Calculated properties

Compound	Case	Method	Remark	Result
bare α-Al2O3(0001)	surface Al atom (bonded to 3 O, and to N of the adsorbate; 0.6 Å above the adsorbate-free surface's top heavy atom; one of 2 alike) beside reacted SiMe2(NMe2)2 (split into C4H12NSi (on Al and O) and C2H6N (on Al)), coverage 0.73 per nm²	r²SCAN ΔSCF on r²SCAN+rVV10 geometries	its lab check passed, but had no case like this; its calibration, in a metal, may not carry over; other products may be lower	binding energy E_b of the aluminum 2p3/2 level with respect to the vacuum level of the surface without adsorbates (calibrated to one measured line) 77.90 eV
clean RuAl(110) surface	surface Al atom (bonded to 6 Ru and 3 Al, and to Cl of the adsorbate; level with the adsorbate-free surface's top heavy atom) beside reacted AlCl3 (split into AlCl2 (on Ru) and Cl (on Al and Ru)), coverage 1.00 per nm²	RPBE ΔSCF on r²SCAN+rVV10 geometries	its lab check passed, but had no case like this; its calibration, in a metal, may not carry over; other products may be lower	aluminum 2p3/2 electron binding energy below the Fermi level after calibration against a single experimental peak 72.52 eV
clean NiAl(110) surface	surface Al atom (bonded to 6 Ni and 2 Al, and to O of the adsorbate; 0.2 Å above the adsorbate-free surface's top heavy atom) beside intact adsorbed AlMe2(OiPr), coverage 1.08 per nm²	RPBE ΔSCF on r²SCAN+rVV10 geometries	its lab check passed, but had no case like this; its calibration, in a metal, may not carry over	aluminum 2p3/2 electron binding energy below the Fermi level after calibration against a single experimental peak 72.81 eV
adsorbate-free Al (111) facet	surface Al atom (bonded to 9 Al; level with the surface's top heavy atom; one of 16 alike)	RPBE ΔSCF on r²SCAN+rVV10 geometries	its lab check passed, but had no case like this	aluminum 2p3/2 electron binding energy below the Fermi level after calibration against a single experimental peak 72.62 eV; ΔBE(Al 2p3/2) vs. the substrate peak -0.03 eV
AlN(0001), with three F for every four top Al atoms	surface Al atom (bonded to 3 N and F; 1.8 Å below the adsorbate-free surface's top heavy atom; Al-N 1.86 to 1.92 Å, Al-F 1.92 Å; one of 2 alike) beside reacted HCl (split into Cl (on Al) and H (on F)), coverage 1.00 per nm²	r²SCAN ΔSCF on r²SCAN+rVV10 geometries	its lab check passed, but had no case like this; the slab has an unscreened polarization field; the slab's own field lowers the top's lines by roughly 0.55 eV against the substrate's; its calibration, in a metal, may not carry over; other products may be lower	binding energy E_b of the aluminum 2p3/2 level with respect to the vacuum level of the surface without adsorbates (calibrated to one measured line) 80.95 eV